Simulation summary

Within PET-MAD-S 1.6 (machine-learned potential), Ti3Pd3Si2Ge (P-6) is found to have an incompressibility of 164 GPa.

Cu3AgGe2S6 (#1) was studied in PET-OMAD-S (machine-learned potential), where its incompressibility equals 76 GPa.

MgCd3S2Te2 (#8) was studied in DFT-PBEsol, where its incompressibility equals 48 GPa.

TiHf2NbC4 (R3m) was studied in PET-OMAD-S (machine-learned potential), where its incompressibility equals 245 GPa.